DFT results

With vdW-DF-C09, we obtain for a neutral vacant Ga site (VGa) (next to 2 Ga and 8 Ti) in Ti5Ga3 (space group #15) (32-site supercell) a mean density of states in a window of roughly ±0.4 eV centred on E_F of 1.184 states/eV per atom, a spin polarisation of the electronic states near the Fermi level of -4.05 %, a total spin moment per cell of 8.726 Bohr magnetons and a maximum spin magnetic moment on a single atom of 0.747 Bohr magnetons. With r²SCAN+SOC, we obtain for a neutral Zr vacancy in Hf3ZrC4 (space group Pm-3m) (32-atom cell) (remark: doubtful: the cell's symmetry or starting geometry may have kept it from a lower structure) a mean density of states in a window of roughly ±0.4 eV centred on E_F of 0.228 states/eV per atom. Calculations on a neutral vacant Bi site (VBi) (site 2 of 2) in ZrPd12Bi3 (space group #123) (32-site supercell) with DFT (r2SCAN) yield a mean density of states in a window of roughly ±0.4 eV centred on E_F of 0.460 states/eV per atom. With DFT-LDA, we obtain for Mg4Zn3 (space group #148) a mean density of states in a window of roughly ±0.4 eV centred on E_F of 0.317 states/eV per atom. Calculations on a Nb substitutional on Pt (NbPt) (4-fold site) in Pt2Si (space group #157) (sublattice concentration 1/18) with DFT (r2SCAN) yield a mean density of states in a window of roughly ±0.4 eV centred on E_F of 0.295 states/eV per atom. With PBEsol+D3(BJ), we obtain for an In substitutional (InTe) in Te (space group #221) (sublattice concentration 1/64) a mean density of states in a window of roughly ±0.4 eV centred on E_F of 0.591 states/eV per atom. With HISS, we obtain for a neutral vacant Nb site (VNb) in CaNb2Ir2 (space group #139) (25-site supercell) a mean density of states in a window of roughly ±0.4 eV centred on E_F of 0.439 states/eV per atom. Calculations on a neutral vacant Ni site (VNi) (next to 8 Al) in IrNi3CuAl5 (space group #99) (40-site supercell) with r²SCAN+rVV10 yield a mean density of states in a window of roughly ±0.4 eV centred on E_F of 0.304 states/eV per atom. With DFT-LDA, we obtain for a neutral Te-on-Y antisite (TeY) (next to 3 Ge and 3 Te) in Y8GaGe3Te4 (space group #166) (32-site supercell) a mean density of states in a window of roughly ±0.4 eV centred on E_F of 0.426 states/eV per atom. With hybrid DFT (HSE06), we obtain for a neutral vacant Zn site (VZn) (next to 12 Zn) in HfAgZn14 (space group #38) (32-site supercell) a mean density of states in a window of roughly ±0.4 eV centred on E_F of 0.265 states/eV per atom. Calculations on β-SrSi2 with r²SCAN+SOC yield a mean density of states in a window of roughly ±0.4 eV centred on E_F of 0.282 states/eV per atom. With DFT-LDA, we obtain for Mg3Ni2Ga (space group Fd-3m) a mean density of states in a window of roughly ±0.4 eV centred on E_F of 0.450 states/eV per atom. With revTPSS, we obtain for Ru2Si (space group #62) a mean density of states in a window of roughly ±0.4 eV centred on E_F of 0.770 states/eV per atom. With DFT-LDA, we obtain for neutral B at an interstitial site (B_i) in Sr2RuRhSi2 (space group #115) (24-site supercell) a mean density of states in a window of roughly ±0.4 eV centred on E_F of 0.473 states/eV per atom. Calculations on a Sr substitutional on Ca (SrCa) in Ca2RhAl3 (space group #166) (sublattice concentration 1/8) with DFT (r2SCAN) yield a mean density of states in a window of roughly ±0.4 eV centred on E_F of 0.475 states/eV per atom. With DFT (r2SCAN), we obtain for a neutral O vacancy (6-fold site) in BaCaTa2O6 (space group P4/mmm) (30-atom cell) a mean density of states in a window of roughly ±0.4 eV centred on E_F of 0.242 states/eV per atom. Calculations on ZrPd2P2 (space group #164) with hybrid DFT (HSE06) yield a mean density of states in a window of roughly ±0.4 eV centred on E_F of 0.480 states/eV per atom. Calculations on 4Hb-TaS2 with optB88-vdW yield a mean density of states in a window of roughly ±0.4 eV centred on E_F of 0.532 states/eV per atom. With DFT (r2SCAN), we obtain for neutral N at an interstitial site (N_i) in PdBiSe (space group #156) (27-site supercell) a mean density of states in a window of roughly ±0.4 eV centred on E_F of 0.425 states/eV per atom. Calculations on Al substituting for Sn (5-fold site) in Sr2Rh4Sn3Sb (space group C222) (1 in 9) with DFT-LDA yield a mean density of states in a window of roughly ±0.4 eV centred on E_F of 0.560 states/eV per atom. Calculations on Ta3WTi2C6 (space group #2) with MS1 yield a mean density of states in a window of roughly ±0.4 eV centred on E_F of 0.324 states/eV per atom. Calculations on a neutral Al-on-Ga antisite (AlGa) (site 3 of 4) in Ga2AlN2As (space group #6) (24-site supercell) with DFT-LDA yield a mean density of states in a window of roughly ±0.4 eV centred on E_F of 0.082 states/eV per atom. Calculations on Y4SbP2Bi (space group #123) with DFT (r2SCAN) yield a mean density of states in a window of roughly ±0.4 eV centred on E_F of 0.092 states/eV per atom and a formation energy referenced to the Pm-3m phases of Y4Sb3Bi and Y4P3Bi of 51.53 meV per atom. With DFT (r2SCAN), we obtain for a neutral Sc vacancy (next to 2 Ir) in Sc2IrPtIn4 (space group Amm2) (24-atom cell) a mean density of states in a window of roughly ±0.4 eV centred on E_F of 0.473 states/eV per atom.